Relaxed structures from a DFT study of one Kr atom in organosilicate glass (SiCOH) with one methyl group to each Si (modelled as Si22C22O33H66)

They can include metastable forms, forms that only their symmetry keeps from distorting, and reference structures, such as a clean host or a free molecule. Many lattices were held, and may come from another functional. Learned potentials proposed many of the starting structures, and made any amorphous part.

A cell of the film with one added Kr (22 C, 66 H, 1 Kr, 33 O and 22 Si atoms), relaxed in r2SCAN+rVV10:
144
Lattice="11.0894 -0.0019 -0.0105 -0.0254 12.0279 0.3979 -0.02 0.3939 12.4046" pbc="T T T"
C 5.886 2.096 0.077
H 1.034 1.699 0.347
O 1.286 7.058 0.367
C 0.846 2.77 0.469
O 5.585 4.888 0.555
H 10.904 2.884 0.801
O 6.155 7.4 1.003
H 6.265 1.892 1.083
Si 6.351 9.025 1.142
O 3.558 3.316 1.152
O 3.683 6.592 1.254
Si 5.233 6.167 1.507
H 3.975 9.509 1.522
Si 2.033 3.462 1.69
Si 2.114 6.555 1.681
H 8.858 2.48 1.827
H 9.304 4.194 1.773
H 10.067 7.14 1.847
O 1.696 5.023 2.026
O 7.753 9.274 1.953
C 4.901 9.728 2.067
H 7.651 3.72 2.183
H 8.541 6.306 2.175
H 4.982 10.815 2.172
H 0.829 10.95 2.224
H 10.56 12.074 2.17
C 8.706 3.453 2.31
C 9.305 6.956 2.609
H 0.932 0.435 2.753
C 0.246 11.653 2.83
H 1.996 8.696 2.878
H 7.471 12.073 2.89
O 1.951 2.657 3.101
C 1.81 7.647 3.129
H 4.811 9.299 3.072
Si 8.556 8.537 3.162
C 5.473 5.746 3.285
H 9.773 6.418 3.436
H 6.126 0.627 3.461
H 4.856 4.875 3.539
H 6.509 5.513 3.548
H 0.788 7.575 3.509
O 9.734 9.51 3.678
H 5.157 6.577 3.926
H 2.493 7.385 3.946
C 6.99 12.018 3.873
H 6.659 10.983 4.013
Si 9.163 3.364 4.095
Si 10.559 10.784 4.244
O 10.77 3.282 4.27
O 7.473 8.283 4.359
Si 1.226 2.9 4.546
Si 8.17 0.491 4.818
H 4.234 1.312 4.787
O 8.453 2.083 4.773
O 8.631 4.687 4.873
H 2.09 5.171 4.91
H 3.697 11.66 5.029
O 9.564 11.75 5.082
O 0.601 10.232 5.282
C 3.927 0.429 5.357
O 1.299 1.491 5.355
C 2.107 4.23 5.47
H 3.154 3.951 5.62
H 10.363 7.422 5.552
H 0.156 5.895 5.674
Si 7.339 8.114 5.97
C 10.462 6.496 6.129
H 4.895 7.925 6.121
Si 8.884 5.544 6.23
H 5.42 9.623 6.186
Si 2.404 0.789 6.329
Kr 5.821 3.428 6.277
O 7.621 6.567 6.399
H 1.816 7.887 6.382
H 4.748 12.152 6.377
H 1.673 4.397 6.461
C 5.655 8.605 6.518
O 8.483 9.065 6.629
O 7.465 12.174 6.652
Si 0.933 10.126 6.872
H 10.801 6.763 7.135
C 1.959 8.625 7.176
H 3.022 8.879 7.217
O 1.742 11.454 7.343
O 8.911 4.516 7.489
O 2.734 1.791 7.573
H 5.583 8.581 7.611
O 10.649 10.076 7.726
H 3.187 6.239 7.965
Si 9.166 9.529 8.017
O 9.016 1.195 8.129
H 4.602 5.187 8.078
H 1.678 8.159 8.124
Si 7.777 12.183 8.246
H 5.846 1.528 8.44
C 3.924 5.816 8.657
O 8.267 10.69 8.696
C 6.273 0.581 8.78
O 0.405 1.822 8.777
Si 1.986 2.108 8.989
O 9.208 8.276 9.025
H 5.485 11.833 9.046
Si 8.909 4.603 9.118
H 4.507 6.643 9.076
Si 9.978 1.729 9.326
O 2.171 3.684 9.341
H 6.811 5.848 9.31
H 6.528 4.112 9.467
O 9.928 5.797 9.551
O 9.474 3.218 9.741
C 7.21 4.924 9.742
H 3.209 8.717 9.758
H 6.477 0.663 9.852
Si 3.075 4.868 9.985
Si 9.901 7.312 10.13
C 2.714 1.016 10.285
H 3.8 1.154 10.324
O 0.358 7.79 10.326
H 2.492 11.998 10.424
C 9.885 0.609 10.789
H 7.189 5.024 10.832
O 2.113 5.861 10.849
C 3.024 8.601 10.83
H 10.205 11.631 10.925
O 4.138 4.175 11.003
H 8.859 0.521 11.163
Si 1.675 7.395 11.188
H 2.759 9.585 11.232
H 2.311 1.208 11.283
H 3.954 8.281 11.311
H 7.3 9.799 11.279
H 5.563 10.154 11.315
H 7.888 7.258 11.535
H 10.506 0.981 11.61
C 8.962 7.381 11.698
H 6.726 2.652 11.821
H 0.91 3.651 11.896
C 6.494 10.217 11.889
H 6.713 11.281 12.04
H 5.331 1.598 12.138
H 9.114 8.328 12.225
H 9.29 6.575 12.361
Si 4.744 3.948 12.491

A cell of the film with one added Kr (22 C, 66 H, 1 Kr, 33 O and 22 Si atoms), relaxed in r2SCAN+rVV10:
144
Lattice="11.0894 -0.0019 -0.0105 -0.0254 12.0279 0.3979 -0.02 0.3939 12.4046" pbc="T T T"
H 5.328 1.118 0.088
H 1.243 1.726 0.273
Si 4.758 3.5 0.273
O 1.307 6.988 0.293
C 5.857 2.031 0.383
C 0.896 2.732 0.532
O 5.597 4.848 0.654
H 10.964 2.64 0.897
O 6.127 7.39 0.935
Si 6.327 9.021 0.981
H 3.943 9.576 1.228
O 3.669 6.549 1.26
H 6.213 1.899 1.409
O 3.55 3.349 1.352
Si 5.23 6.178 1.528
H 10.934 0.127 1.719
H 8.966 2.606 1.727
Si 2.093 6.552 1.654
Si 1.997 3.479 1.803
H 9.575 4.275 1.763
H 10.043 7.218 1.845
O 7.689 9.318 1.841
C 4.85 9.791 1.805
H 4.957 10.879 1.877
H 7.85 3.947 1.99
O 1.631 5.048 2.071
C 8.859 3.582 2.215
H 8.51 6.402 2.174
H 1.155 11.034 2.398
C 9.268 7.064 2.601
H 1.98 8.754 2.721
H 4.704 9.404 2.821
H 7.362 11.98 2.842
H 1.099 0.517 2.92
C 0.476 11.734 2.896
C 1.778 7.724 3.034
Si 8.53 8.677 3.076
O 1.853 2.721 3.233
C 5.489 5.88 3.326
H 9.723 6.55 3.45
H 0.752 7.687 3.407
H 6.044 0.521 3.454
O 9.718 9.697 3.465
H 6.521 5.629 3.587
H 4.851 5.05 3.655
C 6.929 11.943 3.848
H 5.213 6.766 3.909
H 2.448 7.503 3.873
Si 9.099 3.43 4.038
H 6.643 10.904 4.038
Si 10.582 10.869 4.172
O 7.502 8.518 4.336
O 10.67 3.317 4.436
O 8.292 2.141 4.58
Si 8.142 0.535 4.71
Si 1.135 2.944 4.682
O 8.474 4.738 4.773
O 9.582 11.887 4.945
H 3.756 12.074 4.91
H 4.292 1.646 5.064
H 2.055 5.204 5.069
O 0.483 10.181 5.268
C 3.948 0.662 5.404
O 1.237 1.531 5.484
H 10.271 7.427 5.512
C 2.024 4.259 5.624
H -0.012 5.856 5.571
H 3.059 3.948 5.808
Si 7.327 8.268 5.932
H 4.76 0.212 5.983
H 4.877 8.277 5.974
Si 8.707 5.601 6.13
C 10.332 6.479 6.058
O 7.564 0.218 6.192
H 5.53 9.906 6.245
O 7.488 6.68 6.254
H 1.699 7.823 6.308
Si 2.39 0.797 6.378
C 5.669 8.844 6.474
H 1.562 4.439 6.6
O 8.522 9.076 6.687
Si 0.903 10.09 6.834
H 10.696 6.7 7.065
C 1.86 8.537 7.12
H 2.93 8.755 7.175
O 1.83 11.363 7.225
O 8.621 4.575 7.388
H 5.545 8.712 7.555
O 2.663 1.662 7.729
O 10.658 10.16 7.75
Si 7.868 0.269 7.783
H 3.22 5.806 7.963
O 9.145 1.233 8.075
H 4.536 4.635 8.132
H 1.557 8.058 8.055
Si 9.173 9.623 8.062
H 5.971 1.757 8.221
C 6.338 0.817 8.648
C 3.934 5.373 8.672
O 8.243 10.795 8.672
H 5.519 12.099 8.926
Si 8.965 4.592 8.977
H 4.605 6.173 9.003
O 0.484 1.327 9.208
Si 2.037 1.805 9.226
O 9.22 8.47 9.179
Si 10.018 1.754 9.348
O 9.958 3.371 9.342
O 9.812 5.934 9.284
O 2.116 3.377 9.631
H 3.317 8.382 9.627
H 6.496 0.961 9.721
H 6.841 3.607 9.751
H 6.765 5.366 9.77
C 7.417 4.511 9.975
Si 3.059 4.608 10.103
Si 9.918 7.329 10.088
O 0.415 7.667 10.245
C 3.011 0.757 10.391
H 4.053 1.092 10.414
H 2.973 11.743 10.453
C 3.13 8.36 10.704
O 2.104 5.695 10.849
C 9.281 1.126 10.922
H 7.639 4.518 11.048
H 2.934 9.385 11.031
H 8.347 1.663 11.118
Si 1.716 7.253 11.124
H 5.656 9.949 11.063
O 4.14 4.032 11.176
H 4.04 8.014 11.206
H 7.396 9.635 11.159
H 9.026 12.086 11.284
H 2.62 0.789 11.413
H 7.996 7.013 11.582
C 9.063 7.224 11.703
C 6.549 10.089 11.683
H 6.74 11.166 11.744
H 9.948 1.305 11.771
H 0.848 3.726 12.022
Kr 0.266 10.518 12.03
H 6.712 2.54 12.142
H 9.496 6.426 12.314
H 9.153 8.158 12.263

A cell of the film with one added Kr (22 C, 66 H, 1 Kr, 33 O and 22 Si atoms), relaxed in r2SCAN+rVV10:
144
Lattice="11.0894 -0.0019 -0.0105 -0.0254 12.0279 0.3979 -0.02 0.3939 12.4046" pbc="T T T"
C 5.725 1.947 0.201
H 0.728 2.032 0.222
C 0.649 3.119 0.33
H 10.713 3.338 0.625
O 5.571 4.746 0.57
O 6.419 7.178 0.974
Si 6.644 8.807 0.994
O 3.385 3.376 1.069
H 4.276 9.5 1.091
H 6.017 1.733 1.233
O 3.861 6.67 1.204
Si 5.347 6.072 1.488
Si 2.274 6.766 1.542
Si 1.872 3.689 1.577
C 5.163 9.639 1.718
H 5.357 10.712 1.795
H 9.183 4.119 1.936
O 1.712 5.281 1.9
O 7.944 9.117 1.944
H 8.953 2.365 1.99
H 10.168 6.97 2.032
Kr 3.08 0.149 2.098
H 0.302 11.23 2.051
H 9.789 11.934 2.201
H 7.591 3.449 2.302
H 8.615 6.17 2.278
H 0.127 0.726 2.543
C 8.666 3.312 2.461
H 2.231 8.938 2.69
H 4.929 9.273 2.725
C 10.74 11.777 2.725
C 9.369 6.798 2.758
C 1.96 7.909 2.948
O 1.653 2.892 2.974
H 7.323 12.058 3.012
Si 8.631 8.409 3.238
C 5.515 5.675 3.279
H 0.914 7.911 3.267
H 5.962 0.628 3.543
H 4.832 4.856 3.539
H 6.525 5.377 3.573
H 9.793 6.25 3.6
H 2.57 7.618 3.812
O 9.805 9.364 3.801
H 5.245 6.543 3.89
C 6.809 11.999 3.979
H 6.454 10.969 4.089
Si 10.394 10.807 4.25
Si 9.06 3.281 4.262
O 7.482 8.252 4.391
Si 1.164 2.99 4.524
O 10.659 3.263 4.528
Si 7.992 0.416 4.943
O 8.353 1.99 4.925
H 2.01 5.281 4.868
O 8.454 4.593 5.003
O 1.448 1.553 5.228
O 0.607 10.497 5.178
O 9.334 11.59 5.192
H 3.96 11.838 5.245
H 4.535 1.434 5.285
H 3.169 4.064 5.419
C 2.104 4.322 5.389
H 10.268 7.322 5.596
C 4.062 0.525 5.673
H -0.003 5.763 5.747
H 4.83 8.019 5.978
Si 7.274 8.103 5.998
C 10.333 6.407 6.194
H 1.616 7.953 6.241
H 5.411 9.692 6.156
Si 8.724 5.503 6.323
Si 2.401 0.883 6.369
H 1.773 4.447 6.425
O 7.476 6.549 6.439
C 5.584 8.653 6.456
H 2.992 8.952 6.74
O 8.409 8.998 6.733
Si 0.908 10.239 6.761
H 4.71 12.133 6.822
O 7.306 12.115 6.786
C 1.941 8.729 6.941
H 10.695 6.68 7.189
O 1.683 11.55 7.329
H 5.435 8.585 7.54
O 2.552 1.905 7.628
O 8.716 4.541 7.63
O 10.628 10.082 7.608
H 4.483 4.754 7.898
H 3.247 6.017 7.851
H 1.854 8.328 7.954
Si 9.186 9.521 8.045
O 8.816 1.245 8.259
Si 7.675 12.13 8.369
C 3.979 5.52 8.498
H 5.675 1.336 8.565
O 0.21 1.908 8.823
H 4.73 6.258 8.793
O 8.315 10.681 8.761
C 6.156 0.419 8.926
Si 1.797 2.138 9.053
O 9.34 8.315 9.107
Si 8.86 4.707 9.245
H 5.412 11.627 9.216
Si 9.804 1.798 9.427
O 2.038 3.686 9.485
O 10.036 5.804 9.534
H 3.568 8.521 9.461
H 6.463 4.555 9.703
H 6.992 6.243 9.659
O 9.308 3.28 9.871
H 6.358 0.545 9.994
Si 3.138 4.781 9.96
C 7.268 5.236 9.994
Si 10.146 7.323 10.107
O 0.627 7.77 10.101
C 2.459 0.965 10.316
H 3.549 1.048 10.392
H 2.189 11.966 10.423
C 3.321 8.603 10.524
H 3.073 9.649 10.733
O 2.372 5.918 10.836
C 9.752 0.683 10.897
O 4.199 4.041 10.95
Si 1.944 7.479 11.009
H 9.966 11.678 11.018
H 7.31 5.244 11.088
H 4.213 8.342 11.105
H 6.073 9.774 11.065
H 7.781 9.343 11.189
H 8.754 0.685 11.35
H 2.038 1.149 11.309
H 10.457 1.002 11.67
C 6.96 9.846 11.703
H 0.792 3.967 11.753
C 9.496 7.37 11.819
H 7.225 10.907 11.771
H 8.426 7.156 11.878
H 6.62 2.485 12.018
H 5.178 1.466 12.213
H 9.684 8.329 12.31
H 10.021 6.598 12.393
Si 4.664 3.855 12.498
O 1.543 7.699 12.579

A cell of the film with one added Kr (22 C, 66 H, 1 Kr, 33 O and 22 Si atoms), relaxed in r2SCAN+rVV10:
144
Lattice="11.0894 -0.0019 -0.0105 -0.0254 12.0279 0.3979 -0.02 0.3939 12.4046" pbc="T T T"
H 5.315 1.114 0.081
H 1.248 1.725 0.311
Si 4.769 3.498 0.268
O 1.322 6.974 0.305
C 5.861 2.023 0.354
C 0.918 2.74 0.554
O 5.616 4.844 0.645
H 10.98 2.673 0.91
O 6.149 7.387 0.923
Si 6.346 9.018 0.981
H 3.963 9.567 1.241
O 3.692 6.55 1.259
H 6.246 1.893 1.37
O 3.576 3.344 1.365
Si 5.253 6.175 1.52
H 8.982 2.587 1.745
Si 2.118 6.552 1.663
H 11.009 0.162 1.767
Si 2.025 3.481 1.823
H 9.54 4.274 1.766
O 7.711 9.313 1.835
C 4.871 9.777 1.819
H 10.062 7.208 1.85
H 4.977 10.863 1.904
H 7.829 3.896 2.015
O 1.664 5.051 2.095
C 8.851 3.562 2.23
H 8.528 6.403 2.194
H 1.229 11.075 2.477
C 9.29 7.065 2.611
H 2.035 8.758 2.724
H 4.728 9.377 2.83
H 7.379 12.013 2.84
H 1.126 0.54 3.018
C 1.809 7.734 3.037
C 0.526 11.761 2.96
Si 8.561 8.688 3.071
O 1.885 2.728 3.255
C 5.519 5.882 3.317
H 6.059 0.575 3.441
H 0.778 7.717 3.398
O 9.756 9.714 3.423
H 9.747 6.558 3.463
H 6.553 5.638 3.576
H 4.888 5.048 3.651
C 6.933 11.98 3.841
H 5.239 6.767 3.899
H 2.465 7.501 3.884
H 6.628 10.945 4.023
Si 9.115 3.431 4.051
Si 10.596 10.869 4.187
O 7.544 8.551 4.342
O 10.691 3.332 4.429
O 8.323 2.144 4.617
Si 8.145 0.539 4.72
Si 1.152 2.953 4.696
O 8.492 4.744 4.776
H 3.749 12.069 4.899
H 4.282 1.643 5.045
O 9.573 11.867 4.954
H 2.066 5.212 5.096
O 0.467 10.157 5.295
C 3.946 0.659 5.391
O 1.24 1.54 5.499
H 10.292 7.437 5.516
C 2.035 4.265 5.646
H 0.006 5.865 5.588
H 3.07 3.954 5.83
H 4.896 8.309 5.943
Si 7.348 8.285 5.933
H 4.767 0.215 5.963
Si 8.72 5.615 6.13
C 10.346 6.491 6.066
O 7.553 0.21 6.195
O 7.501 6.693 6.243
H 1.708 7.821 6.332
H 5.557 9.928 6.253
Si 2.398 0.795 6.379
C 5.686 8.861 6.463
H 1.571 4.439 6.622
O 8.536 9.082 6.708
Si 0.905 10.085 6.857
H 10.7 6.714 7.075
C 1.87 8.537 7.143
H 2.94 8.759 7.194
O 1.833 11.364 7.227
O 8.63 4.594 7.39
H 5.549 8.709 7.54
O 2.689 1.657 7.729
Si 7.864 0.276 7.784
O 10.669 10.159 7.786
H 3.251 5.798 7.949
O 9.139 1.247 8.062
H 1.573 8.058 8.08
Si 9.179 9.63 8.086
H 4.582 4.651 8.158
H 5.989 1.786 8.251
C 6.337 0.827 8.652
C 3.955 5.382 8.678
O 8.248 10.808 8.685
H 5.506 12.127 8.904
Si 8.974 4.607 8.98
H 4.604 6.196 9.018
O 0.487 1.34 9.174
Si 2.042 1.812 9.217
O 9.211 8.478 9.207
Si 10.022 1.762 9.331
O 9.96 3.379 9.34
O 9.829 5.943 9.29
O 2.122 3.385 9.616
H 3.323 8.397 9.643
H 6.488 0.937 9.731
H 6.834 3.64 9.73
H 6.784 5.401 9.775
C 7.422 4.532 9.971
Si 3.062 4.617 10.097
Si 9.917 7.335 10.106
O 0.41 7.689 10.27
C 2.989 0.762 10.402
H 4.036 1.077 10.432
H 2.933 11.744 10.476
C 3.125 8.377 10.719
O 2.1 5.706 10.83
C 9.307 1.108 10.903
H 7.636 4.519 11.046
H 2.911 9.402 11.039
H 8.361 1.618 11.112
Si 1.717 7.26 11.131
H 7.389 9.629 11.149
H 5.656 9.985 11.075
O 4.129 4.037 11.181
H 4.034 8.045 11.232
H 9.079 12.063 11.249
H 2.586 0.815 11.418
H 7.994 6.986 11.592
C 9.059 7.205 11.716
C 6.559 10.098 11.687
H 9.976 1.291 11.751
H 6.777 11.17 11.757
H 0.889 3.723 12.035
H 6.696 2.52 12.086
Kr 0.231 10.469 12.218
H 9.498 6.405 12.32
H 9.138 8.134 12.287

A cell of the film with one added Kr (22 C, 66 H, 1 Kr, 33 O and 22 Si atoms), relaxed in r2SCAN+rVV10:
144
Lattice="11.0894 -0.0019 -0.0105 -0.0254 12.0279 0.3979 -0.02 0.3939 12.4046" pbc="T T T"
H 0.619 1.874 0.079
C 0.512 2.961 0.14
Si 4.477 3.487 0.141
H 5.358 1.212 0.296
H 10.547 3.18 0.31
O 5.024 4.999 0.407
C 5.738 2.21 0.542
Si 6.227 8.945 0.923
O 5.977 7.324 1.019
C 4.628 9.894 0.979
O 3.165 3.268 1.077
H 3.815 9.33 1.442
Si 1.616 3.594 1.461
H 4.757 10.824 1.545
H 5.987 2.214 1.607
Si 5.076 6.11 1.6
Si 2.012 6.701 1.554
O 1.403 5.196 1.671
H 10.696 0.242 1.896
O 3.588 6.677 1.926
H 9.098 7.019 1.918
H 9.473 2.529 2.178
H 9.473 4.3 2.173
O 7.169 9.352 2.195
H 0.672 10.889 2.187
H 7.944 3.404 2.254
H 0.097 8.002 2.375
H 7.5 0.172 2.561
C 8.983 3.416 2.594
C 1.133 7.845 2.682
H 1.627 8.821 2.692
H 1.09 0.22 2.869
O 1.305 2.858 2.873
C 8.733 7.06 2.945
C 0.254 11.625 2.881
H 7.942 6.319 3.05
H 6.602 4.795 3.082
C 5.659 5.336 3.166
Si 8.124 8.744 3.357
C 6.976 0.129 3.523
H 6.168 0.865 3.504
H 4.89 4.612 3.463
O 9.393 9.731 3.534
H 9.552 6.759 3.603
H 1.124 7.478 3.713
H 5.761 6.058 3.983
H 6.501 11.165 4.005
Si 10.409 10.789 4.221
Kr 3.977 9.448 4.349
H 4.142 0.385 4.441
Si 9.134 3.371 4.432
Si 1.149 2.963 4.49
H 2.097 5.228 4.74
O 7.237 8.724 4.729
O 10.704 3.32 4.845
Si 8.119 0.503 4.917
O 8.336 2.102 5.03
H 3.323 3.987 5.036
O 1.491 1.498 5.104
O 8.486 4.683 5.123
O 9.553 11.849 5.106
C 2.271 4.247 5.195
O 0.322 10.008 5.245
C 4.182 0.726 5.479
H 4.643 1.721 5.487
H 10.526 7.07 5.547
H 1.959 7.872 6.123
Si 2.486 0.795 6.184
H 2.118 4.334 6.276
H 0.087 5.592 6.297
Si 7.373 8.323 6.295
Si 8.739 5.599 6.437
C 10.414 6.369 6.382
O 7.555 6.716 6.441
H 4.825 12.084 6.424
Si 0.956 10.038 6.743
O 7.456 12.026 6.724
O 8.726 9.039 6.847
O 1.899 11.345 6.923
H 5.053 8.154 7.022
C 1.967 8.515 7.007
H 5.588 9.849 7.056
H 3.003 8.796 7.213
H 10.621 6.919 7.302
C 5.89 8.817 7.26
O 2.524 1.674 7.551
O 8.572 4.679 7.767
H 3.499 5.726 7.77
H 4.6 4.349 7.904
H 1.595 7.938 7.856
O 10.858 10.154 7.852
Si 9.386 9.601 8.21
O 8.717 1.343 8.258
H 6.098 8.724 8.332
Si 7.702 12.128 8.327
H 5.571 1.171 8.365
C 4.142 5.172 8.464
C 6.11 0.315 8.787
O 0.184 1.71 8.768
H 4.944 5.84 8.79
O 8.441 10.758 8.825
Si 1.775 1.932 8.97
H 5.443 11.461 9.086
H 3.814 8.079 9.24
O 9.457 8.424 9.316
Si 9.788 1.776 9.404
O 2.024 3.494 9.359
Si 8.88 4.734 9.362
O 10.036 5.855 9.615
O 9.457 3.301 9.847
H 6.253 0.508 9.856
Si 3.155 4.531 9.882
O 0.779 7.7 10.046
H 6.56 4.427 10.106
H 6.992 6.143 10.101
C 2.453 0.783 10.246
Si 10.287 7.345 10.201
H 3.541 0.881 10.315
C 7.364 5.136 10.326
C 3.565 8.312 10.278
H 3.363 9.386 10.344
H 2.192 11.776 10.372
O 2.41 5.728 10.693
C 9.649 0.663 10.872
Si 2.133 7.321 10.866
H 4.442 8.086 10.896
H 6.561 9.371 10.877
O 4.094 3.747 10.964
H 9.722 11.643 10.974
H 2.037 0.975 11.24
H 8.675 0.783 11.362
H 7.556 5.093 11.404
H 10.417 0.878 11.619
H 0.753 3.778 11.57
H 8.117 9.396 11.712
H 7.126 10.846 11.653
C 7.088 9.756 11.757
C 9.774 7.386 11.966
H 8.695 7.235 12.07
H 6.64 2.767 12.378
O 1.836 7.625 12.431
H 10.044 8.332 12.447
H 4.291 10.558 12.369
H 10.283 6.579 12.506

A cell of the film with one added Kr (22 C, 66 H, 1 Kr, 33 O and 22 Si atoms), relaxed in r2SCAN+rVV10:
144
Lattice="11.0894 -0.0019 -0.0105 -0.0254 12.0279 0.3979 -0.02 0.3939 12.4046" pbc="T T T"
H 0.615 1.854 0.143
C 0.524 2.944 0.165
Si 4.491 3.484 0.179
H 10.561 3.186 0.313
H 5.361 1.202 0.35
O 5.053 4.989 0.451
C 5.746 2.201 0.583
Si 6.237 8.951 0.919
O 5.977 7.333 1.021
C 4.646 9.918 0.951
O 3.173 3.28 1.11
H 3.802 9.337 1.334
Si 1.62 3.601 1.481
Si 2.007 6.709 1.545
H 6.007 2.217 1.645
Si 5.079 6.124 1.622
H 4.75 10.813 1.574
O 1.396 5.205 1.671
H 10.585 0.196 1.845
O 3.583 6.684 1.919
H 9.177 7.065 1.904
H 9.42 2.542 2.16
H 7.944 3.507 2.238
H 9.522 4.31 2.18
O 7.174 9.353 2.197
H 0.654 10.918 2.184
H 0.092 8.014 2.36
H 7.479 0.138 2.574
C 8.979 3.451 2.586
C 1.13 7.865 2.663
H 1.622 8.841 2.654
H 0.978 0.31 2.817
O 1.306 2.877 2.899
H 7.947 6.32 2.92
C 8.747 7.058 2.906
C 0.186 11.649 2.852
H 6.577 4.837 3.167
C 5.644 5.398 3.218
Si 8.124 8.727 3.354
H 6.141 0.825 3.509
H 4.86 4.701 3.541
H 9.521 6.719 3.599
O 9.383 9.718 3.564
H 1.128 7.514 3.7
C 6.933 12.129 3.935
H 5.754 6.152 4.005
H 6.496 11.132 4.033
Si 10.391 10.803 4.22
Kr 4.002 9.35 4.293
H 4.115 0.331 4.444
Si 9.115 3.382 4.424
Si 1.131 2.968 4.514
O 7.23 8.669 4.721
H 2.098 5.226 4.766
Si 8.101 0.508 4.921
O 10.68 3.317 4.853
O 8.305 2.11 5.004
O 1.469 1.499 5.122
H 3.296 3.974 5.121
O 8.466 4.692 5.121
O 9.537 11.855 5.117
C 2.243 4.249 5.241
O 0.342 10.047 5.225
H 4.605 1.738 5.4
C 4.167 0.735 5.46
H 10.462 7.134 5.548
H 1.911 7.857 6.106
Si 2.483 0.801 6.189
H 0.072 5.629 6.184
H 2.055 4.354 6.314
C 10.399 6.39 6.349
Si 7.363 8.308 6.297
Si 8.735 5.598 6.44
H 4.835 12.14 6.43
O 7.543 6.706 6.487
Si 0.963 10.047 6.728
O 7.447 12.046 6.738
O 8.716 9.04 6.832
O 1.91 11.347 6.937
H 5.043 8.157 7.022
C 1.962 8.515 6.978
H 5.575 9.853 7.012
H 3.009 8.782 7.14
C 5.878 8.828 7.245
H 10.647 6.894 7.285
O 2.532 1.678 7.556
O 8.605 4.66 7.761
H 3.515 5.67 7.775
H 1.613 7.958 7.85
O 10.857 10.152 7.828
H 4.628 4.307 7.938
Si 9.389 9.594 8.192
O 8.714 1.335 8.286
H 6.082 8.763 8.32
Si 7.702 12.123 8.34
H 5.579 1.163 8.415
C 4.16 5.136 8.482
C 6.111 0.288 8.807
O 0.189 1.709 8.767
H 4.954 5.818 8.798
O 8.448 10.749 8.818
Si 1.781 1.916 8.978
H 5.44 11.442 9.07
H 3.817 8.089 9.227
O 9.472 8.412 9.292
Si 9.798 1.77 9.418
O 2.042 3.467 9.397
Si 8.9 4.726 9.359
O 10.057 5.846 9.607
H 6.253 0.438 9.882
O 9.469 3.296 9.861
Si 3.172 4.512 9.907
O 0.797 7.695 10.028
H 6.575 4.43 10.1
H 7.01 6.145 10.076
C 2.447 0.745 10.239
Si 10.304 7.34 10.183
H 3.537 0.826 10.304
C 7.38 5.14 10.314
C 3.583 8.298 10.273
H 3.398 9.373 10.37
H 2.169 11.743 10.359
O 2.42 5.72 10.696
C 9.679 0.659 10.888
Si 2.145 7.314 10.857
H 4.464 8.045 10.876
H 6.536 9.44 10.874
O 4.109 3.745 11.002
H 9.692 11.636 10.983
H 2.039 0.936 11.237
H 8.736 0.819 11.425
H 7.57 5.107 11.392
H 10.491 0.836 11.596
H 0.785 3.724 11.585
H 8.106 9.327 11.675
H 7.216 10.842 11.689
C 7.106 9.754 11.755
C 9.792 7.388 11.948
H 8.717 7.219 12.059
H 4.368 10.64 12.342
H 6.643 2.75 12.408
O 1.839 7.625 12.419
H 10.048 8.342 12.419
H 10.317 6.594 12.492
